Relaxed structures from a DFT study of a free-standing (211) film of 5 cation layers cut from antipolar orthorhombic (Pbca) Hf0.5Zr0.5O2; indexed on a 10.0 × 5.2 × 5.1 Å cell, Hf and Zr in alternate planes, with 4 H2O taken up on each face per 90 Å² cell

They can include metastable forms, forms that only their symmetry keeps from distorting, and reference structures, such as a clean host or a free molecule. Many lattices were held, and may come from another functional. Learned potentials proposed many of the starting structures, and made any amorphous part.

A film (16 H, 20 Hf, 88 O and 20 Zr atoms), relaxed in r2SCAN+rVV10:
144
Lattice="7.2856 0 0 0.2476 12.3884 0 0 0 31.2" pbc="T T F"
H 7.361 8.274 7.011
H 2.364 5.518 7.17
H 4.309 11.046 7.348
H 1.041 6.319 7.398
O 1.446 5.393 7.454
O 0.628 7.918 7.714
O 5.166 10.795 7.705
H 6.982 3.594 7.792
H 5.143 9.243 7.989
H 4.606 3.071 8.086
H 1.755 9.03 8.145
O 6.286 3.227 8.35
O 5.138 8.346 8.457
O 3.835 3.373 8.616
O 2.41 9.562 8.687
O 3.434 6.206 8.894
O 7.009 0.185 8.983
O 3.353 12.344 9.047
O 6.928 5.832 9.195
O 7.043 10.075 9.513
Zr 5.076 5.05 9.589
Zr 6.885 7.992 9.622
Zr 1.51 11.317 9.613
Hf 5.441 11.474 9.606
O 1.375 3.216 9.69
Hf 1.664 5.286 9.719
Hf 3.549 8.131 9.835
Zr 3.08 1.827 9.857
Hf 6.979 2.012 9.97
O 5.031 1.16 10.256
O 1.612 7.382 10.286
O 5.241 7.021 10.634
O 4.264 10.023 10.587
O 1.403 0.853 10.692
O 5.86 3.717 10.889
O 3.282 4.831 10.981
O 1.614 10.547 11.452
O 0.673 5.445 11.676
O 6.198 11.657 11.703
O 7.046 8.404 11.771
O 3.363 2.239 11.886
O 3.408 8.035 11.99
O 6.997 1.918 12.123
Zr 5.036 0.998 12.544
Zr 1.479 7.232 12.502
O 3.51 12.213 12.467
Zr 3.398 10.183 12.579
Zr 6.872 4.033 12.688
Hf 5.381 7.411 12.729
Hf 1.624 1.18 12.788
Hf 7.267 10.324 12.814
Hf 3.504 4.147 12.871
O 5.181 5.396 12.961
O 1.53 3.274 13.266
O 5.357 9.519 13.299
O 5.138 2.913 13.578
O 1.733 9.166 13.554
O 2.503 5.889 13.664
O 0.799 12.084 13.654
O 7.091 7.053 13.909
O 5.156 0.194 14.405
O 4.376 7.639 14.64
O 2.473 1.394 14.685
O 3.511 10.554 14.733
O 7.117 4.4 14.816
O 7.17 10.158 14.982
O 3.471 4.042 15.091
O 7.041 1.947 15.378
Zr 1.5 3.184 15.481
Zr 5.232 9.388 15.488
Zr 3.357 6.149 15.605
Zr 7.145 12.31 15.605
Hf 5.397 3.334 15.672
Hf 1.859 9.54 15.661
Hf 3.524 0.047 15.791
Hf 7.248 6.287 15.804
O 1.663 7.524 15.868
O 5.292 5.427 16.197
O 1.846 11.659 16.279
O 1.608 5.075 16.49
O 4.369 1.812 16.585
O 6.257 8.02 16.598
O 5.491 11.291 16.562
O 3.549 9.222 16.9
O 1.629 2.335 17.33
O 6.235 3.53 17.597
O 0.886 9.758 17.591
O 7.023 0.296 17.72
O 3.587 6.564 17.74
O 3.662 12.306 17.948
O 7.236 6.18 18.019
O 3.517 4.088 18.238
Zr 5.242 5.325 18.435
Zr 1.746 11.494 18.443
Zr 3.404 2.088 18.481
Zr 7.138 8.275 18.517
Hf 1.867 5.461 18.619
Hf 7.279 2.206 18.723
Hf 5.594 11.679 18.681
Hf 3.715 8.442 18.785
O 5.442 9.658 18.823
O 1.784 7.556 19.202
O 5.368 1.426 19.259
O 5.381 7.231 19.444
O 1.744 1.067 19.466
O 0.849 3.912 19.54
O 2.764 10.164 19.606
O 7.344 11.351 19.826
O 5.403 4.471 20.253
O 2.884 5.659 20.394
O 3.527 2.492 20.616
O 7.372 8.696 20.596
O 4.634 11.91 20.626
O 7.179 1.99 20.987
O 7.394 6.142 21.086
O 3.738 8.27 21.088
Zr 5.22 1.356 21.428
Zr 1.714 7.448 21.432
Hf 1.903 1.486 21.473
Zr 7.114 4.168 21.507
Hf 5.75 7.695 21.474
Hf 0.224 10.578 21.639
Hf 3.671 4.379 21.682
Zr 3.603 10.379 21.656
O 1.858 11.895 21.813
O 5.636 9.654 22.125
O 1.78 3.465 22.185
O 1.786 9.388 22.32
O 5.376 3.261 22.422
O 4.905 6.044 22.502
O 6.484 12.222 22.666
O 3.543 1.172 22.786
O 2.492 6.017 22.92
H 4.176 6.354 23.079
O 7.269 7.529 23.073
H 5.802 11.824 23.238
H 3.528 0.292 23.252
H 1.865 5.653 23.555
H 7.1 6.012 23.569
O 3.885 11.072 23.605
O 7.187 5.009 23.666
H 7.369 8.239 23.713
H 6.353 4.691 24.035
H 3.123 11.046 24.189

A film (16 H, 20 Hf, 88 O and 20 Zr atoms), relaxed in r2SCAN+rVV10:
144
Lattice="7.2856 0 0 0.2476 12.3884 0 0 0 31.2" pbc="T T F"
H 7.401 8.267 7.009
H 0.977 5.573 7.148
H 4.341 11.091 7.34
H 6.644 2.115 7.361
O 1.327 4.755 7.536
H 0.569 4.121 7.579
O 5.193 10.822 7.697
O 0.645 7.975 7.757
H 5.127 9.241 7.962
O 6.601 2.782 8.055
H 1.721 9.029 8.131
H 4.95 3.056 8.247
O 5.113 8.36 8.45
O 4.117 3.389 8.684
O 2.401 9.58 8.658
O 3.344 6.228 8.901
O 7.062 0.138 8.973
O 3.391 12.38 9.029
O 6.88 5.832 9.186
O 7.049 10.076 9.545
Zr 6.885 8.022 9.599
Zr 1.561 11.315 9.615
Hf 5.467 11.471 9.608
O 1.47 3.213 9.75
Zr 5.001 5.176 9.703
Hf 1.634 5.303 9.711
Zr 3.161 1.86 9.84
Hf 3.51 8.177 9.82
Hf 7.071 1.971 9.952
O 5.093 1.143 10.266
O 1.588 7.407 10.303
O 5.21 7.096 10.628
O 4.238 10.055 10.577
O 1.458 0.842 10.692
O 6.01 3.702 10.737
O 3.285 4.854 11.002
O 1.622 10.543 11.46
O 0.683 5.456 11.676
O 6.208 11.646 11.716
O 7.041 8.407 11.785
O 3.404 2.247 11.877
O 3.4 8.054 11.991
O 7.022 1.901 12.135
Zr 5.063 0.994 12.537
Zr 1.479 7.243 12.503
O 3.532 12.216 12.48
Zr 6.888 4.01 12.641
Zr 3.4 10.188 12.589
Hf 5.384 7.426 12.734
Hf 1.65 1.175 12.782
Hf 7.276 10.321 12.819
Hf 3.505 4.145 12.888
O 5.209 5.387 12.857
O 1.547 3.275 13.254
O 5.359 9.527 13.307
O 5.159 2.931 13.557
O 1.738 9.169 13.567
O 2.522 5.899 13.665
O 0.821 12.084 13.658
O 7.087 7.058 13.915
O 5.172 0.205 14.411
O 4.391 7.633 14.639
O 2.487 1.404 14.685
O 3.52 10.557 14.742
O 7.129 4.405 14.794
O 7.178 10.162 14.989
O 3.487 4.047 15.085
O 7.054 1.952 15.38
Zr 1.505 3.187 15.475
Zr 5.242 9.392 15.493
Zr 3.361 6.155 15.612
Zr 7.158 12.312 15.605
Hf 5.417 3.338 15.664
Hf 1.868 9.545 15.668
Hf 3.537 0.053 15.791
Hf 7.256 6.285 15.8
O 1.671 7.525 15.872
O 5.302 5.428 16.191
O 1.858 11.663 16.283
O 1.617 5.074 16.488
O 4.382 1.821 16.583
O 6.266 8.021 16.6
O 5.501 11.293 16.564
O 3.56 9.218 16.902
O 1.641 2.341 17.327
O 6.249 3.534 17.591
O 0.896 9.761 17.596
O 7.033 0.299 17.72
O 3.599 6.565 17.743
O 3.674 12.311 17.948
O 7.246 6.181 18.018
O 3.528 4.092 18.239
Zr 5.255 5.326 18.435
Zr 1.758 11.499 18.445
Zr 3.416 2.093 18.478
Zr 7.148 8.275 18.517
Hf 1.877 5.462 18.621
Hf 7.291 2.209 18.721
Hf 5.605 11.682 18.681
Hf 3.726 8.443 18.788
O 5.453 9.66 18.824
O 1.794 7.557 19.203
O 5.379 1.43 19.258
O 5.392 7.232 19.445
O 1.755 1.071 19.465
O 0.858 3.914 19.541
O 2.775 10.166 19.607
O 7.355 11.355 19.828
O 5.413 4.472 20.252
O 2.891 5.661 20.397
O 3.538 2.494 20.616
O 7.382 8.698 20.597
O 4.645 11.912 20.626
O 7.189 1.992 20.987
O 7.403 6.143 21.088
O 3.748 8.272 21.089
Zr 5.231 1.358 21.427
Zr 1.723 7.449 21.433
Hf 1.914 1.489 21.472
Zr 7.123 4.169 21.508
Hf 5.76 7.696 21.475
Hf 0.234 10.58 21.639
Hf 3.68 4.381 21.682
Zr 3.612 10.381 21.657
O 1.869 11.896 21.812
O 5.646 9.656 22.126
O 1.789 3.467 22.186
O 1.796 9.39 22.322
O 5.386 3.263 22.423
O 4.914 6.045 22.502
O 6.494 12.224 22.667
O 3.553 1.175 22.786
O 2.502 6.018 22.922
H 4.185 6.355 23.079
O 7.278 7.53 23.075
H 5.812 11.826 23.239
H 3.538 0.295 23.252
H 1.875 5.654 23.558
H 7.109 6.012 23.571
O 3.895 11.074 23.606
O 7.197 5.01 23.668
H 7.379 8.241 23.715
H 6.363 4.691 24.036
H 3.134 11.048 24.191
